DFT results

We ran r²SCAN with the gap of HSE06, with independent particles on ordered Ca3Al2Sb3.75As0.25 (space group Pm) and found that its imaginary refractive index k of the film at 365 nm is 2.50 and its Re(ñ) of the film at 365 nm is 3.98.
We ran r²SCAN+rVV10 on HgTl2Se2 (space group I4/mmm) and found that its computed electronic band gap is 0.2 eV.
We ran HSE on LaZn3AlTi3O12 (space group R-3) and found that its computed Eg^dir is 3.87 eV, its computed SOC-corrected band gap is 3.86 eV, its D_calc is 5.66 g/cm^3 and its signed distance to the hull of all other phases (positive above) is 85 meV atom⁻¹.
When Sr2CaPbSe4 (space group P4/mmm) is calculated with HSE, the computed Eg^dir is 1.70 eV.
When TaAg3Se2S2 (space group Pmn21) is calculated with HSE, the highest Γ-point phonon frequency without LO–TO splitting (HSE06) is 411 cm⁻¹, the integrated molar absorption coefficient of the strongest IR line at the HSE06 level is 657 km/mol per formula unit, the summed intensity of all IR-active modes per unit volume with the HSE06 hybrid functional is 8.19 km/mol per Å³, the strongest IR line intensity normalized to the sum of all IR intensities, calculated with HSE06 is 39 % and the position of the strongest IR peak (HSE06) is 379 cm⁻¹.
We ran r²SCAN on Co21Ge2B6 (space group Fm-3m) and found that its mean atomic volume is 10 Å³ per atom.
When Be2ZnO3 (space group Imm2) (temperature: 300) is calculated with r²SCAN, the lattice thermal conductivity along the c axis at room temperature (BTE, r2SCAN) is 37.53 W/m-K.
We ran HSE on Tl2SiTe3 (space group P21/c) and found that its computed Eg^dir is 1.16 eV.
We ran r²SCAN on Y2Hf3O9 (space group P-1) (remark: without LO-TO splitting) and found that its ω_max(Γ) is 799 cm⁻¹.
We ran r²SCAN on a HgS(010) slab (space group Pnma) and found that its ionization potential is 6.1 eV. Experiment gives HgS (phase not stated) an ionisation energy of 5.9 eV (photoelectric threshold).
We ran r²SCAN on ordered Gd2W1.75Mo1.25O12 (space group P1) and found that its bulk modulus is 30 GPa.
We ran r²SCAN on Mn5Fe3Si16 (space group Cm) and found that its mean atomic volume is 13 Å³ per atom.
When Cu4LaP3 (space group P4/nmm) is calculated with r²SCAN, the net magnetization is 0.0 μB per atom.
When HfMnCo2 (space group Fm-3m) is calculated with r²SCAN, the largest atom-resolved magnetic moment is 3.48 μ_B, the μ0M is 1.09 T, the magnitude of the spin polarisation P at the Fermi energy is 65 % and the energetic preference for ferromagnetism over the lowest-lying alternative ordering is 149 meV per magnetic atom.
When AuSrBaSb (space group P4/nmm) (temperature: 300, bands: hse06, carriers: holes, doping: 19) is calculated with r²SCAN's bands fitted to HSE06's (with spin-orbit coupling), the band gap used in the calculation (HSE06 with spin-orbit coupling) is 0.90 eV.
When Ba3Y2Cu2PtO10 (space group C2/m) is calculated with r²SCAN+U, the shear modulus is 56 GPa and the E-modulus is 144 GPa.